Calculated properties

[DFT-HSE06] beta-Ga2O3 [C2/m], vacancy of Ga next to interstitial H, on the Ga site with 4 O neighbours at a mean 1.84 Å, net spin 1 μB at charge -1 and 0 μB at charge -2, in a metastable form at charge -2: charge-state transition level (−1/−2) referenced to the VBM = 2.22 eV, charge-state transition level (−1/−2) under the CBM = 1.98 eV
[r²SCAN+rVV10] isolated Ni atom adsorbed on the bare (10-10) facet of wurtzite ZnO (remark: the adatom is metastable, as it's lower once it enters or rearranges the surface): nearest-neighbor O distance at the lowest-energy site = 1.96 Å, height above the topmost atom of the clean surface at the most stable adsorption site = 1.24 Å, Bader charge at the lowest-energy site = 0.45 e, absolute value of the Hirshfeld-projected spin moment on the adatom, most stable site = 1.43 Bohr magnetons
[PBEsol on r²SCAN geometries] an extra Mo atom in amorphous TiSi2O6, charge 0, mean over cells (remark: not checked against measurements; a learned potential made the glass; charge or spin leaves the guest in some cells; an electronic state is unsure): effective migration barrier over 10 Å, measured from the lowest site = 2.87 eV
[DFT-r2SCAN] MoN [Pnma], Ta diffusing by the vacancy mechanism, on Mo's site, paired with a vacancy of Mo, axes b < c < a (remark: this method missed its lab check; the perfect host can distort, which makes this less sure; a lower path may be missing): extrinsic diffusion activation energy (fixed vacancy concentration) = 2.64 eV
[DFT-PBEsol] (0001)-oriented α-Al2O3 with a hydroxylated surface (15.3 bridging OH sites/nm²), band of the O-H stretch of weakly hydrogen-bonded OH bonded to two Al (3 modes per cell) at the reacting site after the step O-H* + HfI4 → O-HfI3* + HI, 1.4 nm² cell (remark: not checked against measurements; the product may have lower forms): out-of-plane IR intensity per cell = 180 km/mol
[ωB97M-V/SMD//B3LYP-D4 with no outer waters and a literature proton hydration energy] aqueous half-reaction [Ce(C2O4)(H2O)6]²⁺ + H2O + e⁻ ⇌ [Ce(C2O4)(H2O)7]⁺, ligand, in any protonation state: oxalate (remark: this method missed its lab check; the method's mean absolute error on like measurements is 0.49 V): standard electrode potential relative to the standard hydrogen electrode (SHE) = 2.18 V
[binary-encounter-Bethe (BEB) theory on G0W0 levels//ωB97X-D3(BJ)] gaseous Al(dmae), name: (2-dimethylaminoethoxo)aluminium (remark: this method missed its lab check): total electron-impact ionization cross section at the peak = 19.0 Å²
[PBEsol at r²SCAN's lattice] bixbyite In2O3 [Ia-3], nearest-neighbor Zn_In–Si_In pair, charge 0, C1 symmetry, local vibrational mode: the highest of 4 found about its light atoms, mainly a stretch of O-Si (remark: its lab check passed, but had no case like this; the structure may be metastable in r2SCAN): wave number within the harmonic approximation = 777 cm⁻¹
[harmonic transition-state theory on RPBE//rev-vdW-DF2] reaction Al(C2H5)(acac)* → Al(acac)* + C2H5* on Al/Ru-terminated RuAl(110), acac: acetylacetonate: log10 of the rate constant of the forward reaction in s⁻¹ at 200 °C = 13.0, log10 of the rate constant of the forward reaction in s⁻¹ at 300 °C = 13.1, log10 of the rate constant of the forward reaction in s⁻¹ at 400 °C = 13.1, log10 of the reverse rate coefficient in s⁻¹ per surface site at 300 °C, for unit coverages of the reacting species = 6.7
[DFT-HSE06] Ti_Ga near the a-Al2O3/a-InGaZnO4 interface, 0.5 Å into the amorphous InGaZnO4 from interface 2, at a site bonded to 5 O, Fermi level at the VBM of amorphous InGaZnO4, against hcp Ti and α-Ga (remark: one site in one model; a hybrid's energy for a metal is a doubtful reference; not checked against measurements): formation energy, charge state +1 = -6.53 eV, formation energy, charge state 0 = -3.03 eV
[HSE06 on r²SCAN geometries] AlSb (F-43m) with 6.25% of the Al atoms replaced by Mg (1.1×10²¹ cm⁻³), periodic array of neutral dopants, at the undoped r2SCAN+rVV10 lattice, no spin-orbit coupling (remark: this method missed its lab check): plasma effective mass of holes (undoped host, rigid bands, same carrier density) = 0.437 m_0, bare plasma frequency ωp of the pristine host under rigid-band p-type doping to the same carrier density = 1.84 eV
[r²SCAN+rVV10] Sc2O3 in non-crystalline form, one Ar atom, at one cell's bottleneck, centred 2.05 Å from the nearest atom of the undisturbed glass, closest contact Ar to O 2.46 Å (remark: not checked against measurements; a learned potential made the glass; bonds of the glass change; the gas only turns or shifts at the saddle; a lower path may be missing): overall permeation barrier along the optimal minimum-energy path (MEP) through the glass, referenced to the isolated gas species = 4.59 eV, percolation barrier for diffusion through the glass, measured from the deepest site = 2.49 eV, ΔE_ZPE for the barrier to permeation = 0.03 eV
[RPBE] chlorine impurity at the (20-21)[1-210] symmetric tilt boundary in hexagonal close-packed ruthenium, one solute atom per 0.72 nm² (remark: only its sign in r2SCAN was checked against measurements): Δ(2γ_int) per solute atom in the Rice-Wang model, solute in the as-cleaved position (negative = embrittling) = -3.99 eV
[DFT-r2SCAN] InGaZnO4 [P2/m], Al on Ga's site next to interstitial O, with its cations ordered, net spin 1 μB at charge -1 and 0 μB at charge -2, in a metastable form at charge -2 (remark: one charge is never the lowest (negative U); the pair isn't bound at some charges; one vibration describes it poorly; such barriers missed their lab check, and real ones can be far lower): electron capture barrier Eb (classical, CCD, initial charge state q = -1) = 0.30 eV, electron capture barrier from Marcus theory (initial charge state -1) = 0.19 eV, nonradiative hole capture barrier in the Marcus approximation, charge state -2 before capture = 0.01 eV
[RPBE//r²SCAN+rVV10] α-cristobalite SiO2(101) with 4.9 single silanols per nm², reaction In-O-H* + SiCl4 → In-O-SiCl3* + HCl (next cycle's ligand exchange; following O-H* + InMe3 → O-InMe2* + CH4 and then O-InMe2* + H2O → O-InMe(OH)* + CH4 and then O-InMe(OH)* + H2O → O-In(OH)2* + CH4; the grafted In is bonded to one O and one OH of the surface), 1.63 nm² cell (remark: r2SCAN+rVV10 missed its lab check on barriers; a lower path may exist; other bonds change too; the starting surface has a lower form): Ea from an intermediate = 1.08 eV, transition state energy ETS referenced to the non-interacting reactants = 0.66 eV, reverse activation energy from an intermediate = 1.33 eV
[r²SCAN on r²SCAN+rVV10 geometries] hydroxylated anatase TiO2(001), with 4.7 terminal OH per nm², adsorbed product of the step O-H* + SiH2Cl2 → O-SiH2Cl* + HCl, coverage 0.78 per nm² (remark: the real surface's full reconstruction is left out; the product may have lower forms): change in the vacuum energy level from the adsorbate-free to the adsorbate-covered surface = 0.16 eV
[PBEsol (partly with r²SCAN force constants) + T-matrix and Boltzmann transport] diamond (C), Sr_C, charge +1, 3 unpaired electrons, no free-carrier scattering, 1e20 defects/cm³ (remark: the same calculation in r2SCAN missed its lab check on dopants that give free carriers; leaves out scattering by the defect's spin or reorientation; from a small supercell, whose images affect the defect strongly): average defect scattering rate of 4 THz phonons from the force-constant difference alone = 2.5 ns⁻¹, average defect scattering rate of 6 THz phonons from the force-constant difference alone = 23 ns⁻¹, average defect scattering rate of 8 THz phonons from the force-constant difference alone = 320 ns⁻¹, average defect scattering rate of 12 THz phonons from the force-constant difference alone = 210 ns⁻¹, average defect scattering rate of 16 THz phonons from the force-constant difference alone = 160 ns⁻¹, average defect scattering rate of 24 THz phonons from the force-constant difference alone = 140 ns⁻¹
[B3LYP-D4/C-PCM] second intermediate in the aqueous oxidation of the Ge-Si bond of GeH2(OH)-SiH3 (a cluster model of SiGe) by H2O2 with HCl, 3 further explicit waters, etchant at 1 mol/L, its parts already together, multistep oxidation; at this point: with the bond broken and nothing in its place: Ge–Si_LG distance (LG: leaving group) = 4.926 Å
[r²SCAN+rVV10] an O vacancy near the interface of Al2O3 on Al0.25Ga0.75N(0001), 1.1 Å into the amorphous Al2O3 from interface 1, the Ga face, (0001), of Al0.25Ga0.75N against Al2O3, total charge 0, reaction: the O vacancy + H2 → 2 H on its cations (remark: one path at one site in one model; the start was held apart, and is no minimum; a doubtful saddle; no saddle lies above both ends; not checked against measurements): activation barrier in the forward direction = 0.00 eV
[binary-encounter-Bethe (BEB) theory on G0W0 levels//ωB97X-D3(BJ)] gaseous SiH2ClI, name: chloroiodosilane (remark: not checked against measurements): electron energy at the ionization cross section maximum = 60 eV
[harmonic transition-state theory on rev-vdW-DF2] the reaction SiCl4* → SiCl3* + Cl* on Si-terminated PtSi(011) (axes b < a < c) precovered with 17.7 Pt per nm², 1.58 nm² cell (remark: this method missed its lab check on clean surfaces' barriers; the saddle is mainly another motion than the bond's breaking; may be too fast, as any rise to the separated fragments isn't counted): log10 of the rate constant of the forward reaction in s⁻¹ at 200 °C = 9.8, log10 of the rate constant of the forward reaction in s⁻¹ at 300 °C = 10.2, log10 of the rate constant of the forward reaction in s⁻¹ at 400 °C = 10.5, log10 of the reactive uptake coefficient per gas-surface collision at T = 300 °C = -0.6
[DFT-r2SCAN] Al3Sc [Pm-3m], free-standing 2.53 nm diameter [100] nanowire, 120 atoms per repeat, as Al90Sc30 (remark: this method missed its lab check on elements' work functions): workfunction ϕ = 3.88 eV
[HSE06-D3(BJ)//r²SCAN+rVV10] (100) surface of HfF4 with one extra HfF4 unit, reaction Hf* + 4 F* + 3 H2(g) → HfH3F(g) + 3 HF(g) at the added Hf atom (originally bonded to 6 F), 1.52 nm² cell (remark: r2SCAN+rVV10 missed its lab check on which materials etch): ΔE_overall per atom removed = 8.08 eV
[HISS] undercoordinated C atom with three Si neighbours near the interface of 4H-SiC/SiO2 on the polar faces of the 4H-SiC, 0.8 Å into the 4H-SiC from interface 2, the C face, (000-1), of 4H-SiC against SiO2, total charge +1, reaction: among the atoms of C-H + H in a bond of the channel, a step that breaks C-H and Si-H and forms C-H and C-Si (remark: one path at one site in one model; the products have a lower arrangement; the same calculation in HSE06 missed its lab check): energy of the final state relative to the neutral dangling bond, gas-phase H2 and a hole at the 4H-SiC valence-band edge = -2.20 eV
[DD-RSH-CAM] rutile SnO2 [P42/mnm], Si on O's site (remark: an unsure finite-size correction; the host's gap may be too wide): charge-state transition level (+6/+4) referenced to the VBM = 2.44 eV, charge-state transition level (+6/+4) under the CBM = 1.70 eV
[LAK on r²SCAN geometries] amorphous In-Ga mixed oxide with a molar In-to-Ga ratio of 3:1, O atom (bonded to 2 In and 1 Ga; 3.92 Å from the defect) at interstitial H (charge +1; as a hydroxyl; nearest metals In at 2.5 Å, In at 2.7 Å, In at 2.9 Å, In at 3.2 Å and In at 3.3 Å) (remark: such values missed their lab check; a learned potential made the glass): NQCC C_Q for ¹⁷O = 5.70 MHz
[r²SCAN+rVV10 on rev-vdW-DF2 geometries] bare monoclinic HfO2(001) substrate, ordered monolayer of the phosphonic acid C11H23O3P (R-PO(OH)2 → RPO3H* + H*, R = undec-10-enyl, H* on a surface anion), 2.53 molecules per nm², 2 per cell (remark: not checked against measurements; the surface may rebuild to a lower form; protons moved, so the layer isn't quite the equation's product; includes a rearrangement of the surface): ΔE_rxn per molecule (vs uncoated surface + gas, negative if favourable) = -4.99 eV
[r²SCAN with HSE06 band edges] cubic SrTiO3 [Pm-3m], vanadium on the Ti site, with the pure elements as reservoirs (remark: not checked against measurements): defect formation energy at mid-gap = 1.59 eV, equilibrium charge state for a mid-gap Fermi level = 1 e
[rev-vdW-DF2] HCOOH* dissociation to CHOH* + O* on CO/Ir(211) with 9.1 CO species/nm², 1.09 nm² cell (remark: this method missed its lab check on clean surfaces' barriers; the barrier may be too high, as the path starts above the reactants' lowest state): activation energy from the adsorbed reactant = 1.44 eV, reverse activation barrier from the separately adsorbed products = 0.45 eV, ETS relative to the gas-phase reactant = 0.84 eV, ΔETS relative to the clean surface (gas-phase reference for both) = 1.32 eV
[LAK on r²SCAN geometries] amorphous Ga-Zn mixed oxide with a molar Ga-to-Zn ratio of 1:5, Ga atom (bonded to 4 O; 2.92 Å from the defect) at interstitial H (charge +1; as a hydroxyl; nearest metals Zn at 2.3 Å, Zn at 2.3 Å, Zn at 2.4 Å, Zn at 2.6 Å and Zn at 2.9 Å) (remark: such values missed their lab check; a learned potential made the glass): ⁷¹Ga quadrupole coupling C_Q (eQV_zz/h) = 15.4 MHz
[DFT-r2SCAN] amorphous mixed oxide of indium, gallium and zinc in the atomic proportions 1:4:1, Ga atom (bonded to 4 O at 1.80 to 1.88 Å), defect-free, quenched sample 6 (remark: such values missed their lab check; a learned potential made the glass): ⁷¹Ga quadrupole coupling C_Q (eQV_zz/h) = -17.7 MHz, EFG asymmetry parameter η = 0.48
[r²SCAN with HSE06 band edges] ZrSiO4 [I41/amd], Cr_Si (remark: less sure for a partly filled d or f shell; the host's gap may be too narrow; this method missed its lab check): charge-state transition level (−1/−2) referenced to the VBM = 5.55 eV, charge-state transition level (−1/−2) under the CBM = 0.90 eV